Calculated properties

CoNi2Si6 (Immm), (100) surface, 3.8 Å film
functional: PBEsol
calculated E_gap: 0.00 eV

orthorhombic lanthanum orthoantimonate (LaSbO4) (Pbcn, no. 60)
functional: r2SCAN+D3(BJ)
formation energy from the elements: -2.61 eV atom⁻¹

molybdenum (Mo), (001) facet, slab thickness = 12.6 Å
functional: optB88-vdW
WF: 4.07 eV
experimental value: work function 4.4 eV (single crystal, (001) face)

hexagonal Be1 Si1 Zr1(11-20) surface (P6_3/mmc, no. 194), slab thickness = 5.6 Å
functional: PBE
WF: 4.32 eV

Ta2NbGe6 (C222)
functional: MACE-MPA-0 (machine-learned potential)
softest optical mode frequency at q = 0 (negative if unstable): 103.7 cm^-1

zinc-blende GaSb (F-43m)
functional: r²SCAN
volume: 28.9 Å^3/atom

silicon nitride (Si3N4), (0001) thin film, thickness ≈ 7 Å, P substituted for the outermost N
functional: revPBE+D3(BJ)
CBM depth below vacuum: 4.23 eV

cubic As1 P3 Sn4 (Pm-3m, no. 221)
functional: PBE+D3(BJ)
bulk modulus K: 77 GPa

Mg1 Zn1, (100) thin film, thickness ≈ 8 Å, indexed as {11-20} in the underlying hexagonal cell, Al substituted for the outermost Mg
functional: PBE
mean density of states in a window of roughly ±0.2 eV centred on EF: 0.360 states/eV per atom

tetragonal Cu2 Ga1 In1 S4 (I-4, no. 82), Zn_Cu (site 1 of 2), 1/8 substitution
functional: PBE
cell length a: 5.508 Å
length of lattice vector c: 11.09 Å
average of the 4 shortest interatomic distances from the doping site: 2.390 Å
relative change in volume per atom: 1.904 %

rhombohedral Ga1 In1 O3 (R-3, no. 148), Sn_Ga, 1/8 substitution
functional: PBE
ΔE_sub: 1.15 eV

In4Se3S (C2/m)
functional: PET-OMAD-S+D3(BJ) (machine-learned potential)
volume: 26.8 Å^3/atom

trigonal Co1 Cu1 Sn2(10-10) surface (P-3m1, no. 164), slab thickness = 6.9 Å
functional: PBEsol
avg. NN distance rNN: 2.496 Å
z_max − z_min of the slab's atomic positions: 5.311 Å
shortest nearest-neighbor distance: 2.482 Å

alpha-PbO2-type germanium dioxide, N_O, 1/16 substitution
functional: LDA
remark: doubtful: it includes the strain energy of another functional's geometry
ΔE_sub: 4.45 eV

monoclinic Cd1 Mg1 O6 Sn2 (Cm, no. 8)
functional: LAK
remark: doubtful: it includes the strain energy of another functional's geometry
formation energy from the elements: -1.98 eV atom⁻¹

body-centered cubic tantalum, Sc_Ta, 1/32 substitution
functional: r²SCAN
mean density of states in a window of roughly ±0.4 eV centred on EF: 1.308 states/eV per atom